{"compound": "Zr3PtSe8", "space_group": "P-3m1", "system": "at 1.5 GPa", "method": "HSE06+D3(BJ)", "electronic DOS in a window of about ±0.4 eV centered on the Fermi energy [states/eV per atom]": 0.106}